Calculated properties

Within PBEsol+DMFT, a neutral Tl vacancy defect (VTl) in cubic perovskite TlMnCl$_{3}$ (supercell size: 30 atoms) is found to have a largest long-lived d-shell local moment in the paramagnetic state of 4.837 μ_B and a maximum instantaneous local moment of a d shell of 4.854 μ_B.
LaFe$_{2}$AlO$_{6}$(100) in Imm2 (slab thickness = 5.6 Å) was studied in DFT-PBEsol, where its magnetic moment equals 0.6 Bohr magnetons per atom.
Within AM05, a neutral Se vacancy in a sheet of Ta5Se2 (28-atom cell) (remark: doubtful) is found to have a workfunction of 3.8 eV.
Within mTASK, AgBS$_{2}$(100) in P2$_{1}$ (slab thickness = 13.0 Å) is found to have a conduction band minimum below the vacuum level of 3.6 eV.
CrNi5 in P4/mmm was studied in DFT-PBEsol (remark: doubtful), where its magnetic moment equals 0.3 Bohr magnetons per atom.
Within DFT-r2SCAN, a neutral As-on-Ga antisite in GaAlAs2 in Cm (40-atom cell, from the pure elements) (remark: doubtful: it includes the strain energy of another functional's geometry) is found to have a defect formation enthalpy ΔH$_{f}$ of 0.6 eV.
A neutral Ta antisite on the Nb site (TaNb) in ordered Ta$_{1.6}$Nb$_{0.4}$C in P$\bar{1}$ (supercell size: 30 atoms) was studied in DFT-r2SCAN, where its average outward displacement of the defect's nearest neighbors equals -0.011 Å and its largest displacement magnitude among host-lattice atoms equals 0.011 Å.
A thin (001)-oriented layer of KMnO4 (ca. 11 Å thick) was studied in HISS, where its computed E$_{g}$^dir equals 3.740 eV.
MnBiO$_{4}$(110) in I4$_{1}$/amd (slab thickness = 7.7 Å) was studied in DFT-r2SCAN, where its largest local magnetic moment (spin contribution) equals 2.250 μ_B.
Within DFT-r2SCAN, Al substituting for As (site 2 of 2) in Ca8As5S in I-4 (1 in 10) is found to have an a-axis lattice constant of 8.912 Å, a length of lattice vector c of 9.062 Å and a relative change in mean atomic volume of 2.802 %.
Within DFT-HSE06, Mg3Zn5O8 in Pm (remark: doubtful: it includes the strain energy of another functional's geometry) is found to have an alloy formation enthalpy from the R3m parent compounds ZnO and MgO of -8.038 meV/atom.
Within WC, Hf substituting for In (site 1 of 2) in InSb-IV in Cmcm (1 in 12) is found to have an electronic DOS in a window of about ±0.4 eV centered on the Fermi energy of 0.375 states/eV per atom.
A neutral Fe-on-Ni antisite in FePtPdNi in I-4m2 (32-atom cell, from the pure elements) was studied in DFT-r2SCAN, where its defect formation enthalpy ΔH$_{f}$ equals -0.2 eV.
mixed-valence perovskite AuCsBr3 (100) (3.8 Å thick layer) was studied in DFT-PBEsol, where its surface energy γ equals 0.1 J/m^2.
CoNi$_{4}$Cu$_{5}$ in C2/m was studied in MACE-MPA-0 (machine-learned potential), where its polycrystalline shear modulus in the Voigt-Reuss-Hill approximation equals 70.09 GPa, its Young's modulus E in the Hill approximation equals 183.4 GPa, its Poisson's ratio (Voigt–Reuss–Hill average) equals 0.308, its longitudinal sound speed in the polycrystalline material equals 5.334 km/s, its polycrystalline shear wave velocity equals 2.809 km/s and its Debye temperature derived from elastic moduli equals 415.1 K.
Pd$_{2}$Ni$_{2}$AgIn$_{5}$(11$\bar{2}$0) in P3m1 (slab thickness = 4.4 Å) was studied in DFT-PBEsol, where its surface energy γ equals 1.0 J/m^2.
AuSbS$_{2}$(010) in P$\bar{1}$ (slab thickness = 11.6 Å) was studied in MGGAC, where its conduction band minimum below the vacuum level equals 4.5 eV.
lithium niobate-type MgTiO$_{3}$ was studied in DFT-PBEsol, where its enthalpy of formation equals -3.0 eV per atom. Experimentally, MgTiO3 (geikielite, rhombohedral, R-3) has a formation enthalpy of -1573 kJ/mol (298 K).
Zr incorporated on the Y sublattice (ZrY) (9-fold site) in Y$_{2}$I$_{3}$ in C2/m (1 out of 12) was studied in HISS, where its computed maximum gap around the Fermi energy equals 1.010 eV, its computed energy gap between occupied and unoccupied states equals 1.010 eV, its total spin moment per cell equals 1 μ_B and its largest local magnetic moment (spin contribution) equals 0.967 μ_B.
IrPd$_{5}$(11$\bar{2}$0) in P$\bar{6}$m2 (slab thickness = 5.5 Å) was studied in vdW-DF3-opt2, where its workfunction equals 5.3 eV.
ordered SrS$_{0.8}$Se$_{0.2}$(100) in C2/m (slab thickness = 6.1 Å) was studied in HSEsol, where its computed E$_{g}$^dir equals 1.409 eV.
Within DFT-PBEsol, the (100) surface of Sn3O4 in Pbam (18.2 Å film) is found to have a conduction band minimum below the vacuum level of 4.3 eV.
Within DFT-r2SCAN, ordered LaPtSb$_{0.5}$P$_{0.5}$ in P3m1 is found to have an electronic DOS in a window of about ±0.2 eV centered on the Fermi energy of 0.382 states/eV per atom.
Within DFT-PBEsol, BaAu$_{5}$(10$\bar{1}$0) in P6/mmm (slab thickness = 16.0 Å) is found to have a surface energy γ of 1.1 J/m^2.